TaNbW2Se7Te in Cm by MACE-MPA-0 (machine-learned potential) (remark: doubtful: it includes the strain energy of another functional's geometry) -> energy of mixing ΔE_mix (reference states: Nb2W2Se7Te and Ta2W2Se7Te, both in space group Cm) 1.638 meV/atom